DFT results

Q: What does transition-state theory on HSE06-D3(BJ)//r²SCAN+rVV10 give for the etch step (*Si)(*SiH)2SiH + HF(g) → (*SiH)2SiHF + *SiH (HF breaking the Si-Si back bond) on Si(110) with a monolayer of H (one on each outermost Si atom) (lateral cell size: 1.25 nm²) (remark: r2SCAN+rVV10 missed its lab check on barriers)?
A: The log10(r/s⁻¹) for barrier crossing per vacant site from the gas at 1 Torr and 25 °C is -27.3, the log10(r/s⁻¹) for barrier crossing per vacant site from the gas at 1 Torr and 250 °C is -14.1, the log10(r/s⁻¹) for barrier crossing per vacant site from the gas at 1 Torr and 600 °C is -7.1 and the log10 of the rate constant in s⁻¹ for passage from the adsorbed state through the TS at 25 °C is -20.8.

Q: What does transition-state theory on ωB97M-V//r²SCAN+rVV10 give for the reaction O-Ru(C5H5)* + N2H4 → O-Ru(NHNH2)* + CpH (co-reactant's ligand exchange; following O-H* + RuCp2 → O-Ru(C5H5)* + CpH; the grafted Ru is bonded to one O and one OH of the surface) on α-cristobalite SiO2(101) with 4.9 single silanols per nm² (1.63 nm² cell) (remark: r2SCAN+rVV10 missed its lab check on barriers; a spin crossing wasn't calculated; the products lie above the transition state)?
A: The log10(rate/s⁻¹) per free site from the gas at 1 Torr, 300 °C is -0.1, the log10(rate/s⁻¹) per free site from the gas at 1 Torr, 400 °C is 0.2, the common logarithm of the rate constant in s⁻¹ for the adsorbed reactant to cross the barrier at 100 °C is -7.4, the common logarithm of the rate constant in s⁻¹ for the adsorbed reactant to cross the barrier at 200 °C is -3.0, the common logarithm of the rate constant in s⁻¹ for the adsorbed reactant to cross the barrier at 300 °C is -0.1 and the common logarithm of the rate constant in s⁻¹ for the adsorbed reactant to cross the barrier at 400 °C is 2.0.